DFT results

- gas-phase dissociative electron attachment e⁻ + MeC≡CMe → CH3CCCH2⁻ + H, parent molecule: 2-butyne: r2SCAN-D4//ωB97X-D3(BJ) (remark: not checked against measurements) thermochemical reaction threshold ΔE(0 K) 3.00 eV
- gas-phase dissociative ionization e⁻ + Si(nBu)Cl3 → Si(nBu)Cl2⁺ + Cl + 2 e⁻: r2SCAN-D4//ωB97X-D3(BJ) (remark: not checked against measurements) thermochemical reaction threshold ΔE(0 K) 11.48 eV
- the gas-phase dissociative ionization e⁻ + BCl(OtBu) → B(OtBu) + Cl⁺ + 2 e⁻: r2SCAN-D4//ωB97X-D3(BJ) (remark: not checked against measurements) thermochemical reaction threshold ΔE(0 K) 16.53 eV
- gas-phase dissociative electron attachment e⁻ + ZnMe(OEt) → Zn(OEt)⁻ + CH3: r2SCAN-D4//ωB97X-D3(BJ) (remark: not checked against measurements) thermochemical reaction threshold ΔE(0 K) 1.39 eV
- gas-phase EI fragmentation pathway WHCl + e⁻ → WH + Cl⁺ + 2e⁻: ωB97M-V//ωB97X-D3(BJ) (remark: not checked against measurements) thermochemical reaction threshold ΔE(0 K) 17.43 eV
- gas-phase dissociative electron attachment e⁻ + TaCl(NMe2) → TaCl + NMe2⁻: ωB97M-V//ωB97X-D3(BJ) (remark: not checked against measurements; a ground state's spin is unsure; spin-contaminated) thermochemical reaction threshold ΔE(0 K) 3.72 eV
- gas-phase ion-pair formation e⁻ + C6H5F → Ph⁺ + F⁻ + e⁻, parent molecule: fluorobenzene: PBE0-D3(BJ)//ωB97X-D3(BJ) (remark: not checked against measurements) thermochemical reaction threshold ΔE(0 K) 10.40 eV
- the gas-phase dissociative ionization e⁻ + Ga(MeCp)Me → GaMe + MeCp⁺ + 2 e⁻: r2SCAN-D4//ωB97X-D3(BJ) (remark: not checked against measurements; a ground state's spin is unsure) thermochemical reaction threshold ΔE(0 K) 9.11 eV
- gas-phase dissociative ionization e⁻ + Me-amd → CH3NCCH3⁺ + NMe + 2 e⁻, parent molecule: the neutral radical of the N,N'-dimethylacetamidinato ligand: B2GP-PLYP-D3(BJ)//ωB97X-D3(BJ) (remark: not checked against measurements) thermochemical reaction threshold ΔE(0 K) 8.77 eV
- gas-phase dissociative electron attachment e⁻ + HfCl2(OiPr) → HfCl2⁻ + OiPr: r2SCAN-D4//ωB97X-D3(BJ) (remark: not checked against measurements) thermochemical reaction threshold ΔE(0 K) 4.18 eV
- the gas-phase dissociative ionization e⁻ + InMe2(O2CH) → InMe2 + O2CH⁺ (rearranged) + 2 e⁻: PBE0-D3(BJ)//ωB97X-D3(BJ) (remark: not checked against measurements) thermochemical reaction threshold ΔE(0 K) 12.11 eV
- the gas-phase dissociative electron attachment e⁻ + Mn(EtCp) → Mn + EtCp⁻: B2GP-PLYP-D3(BJ)//ωB97X-D3(BJ) (remark: not checked against measurements) thermochemical reaction threshold ΔE(0 K) 0.55 eV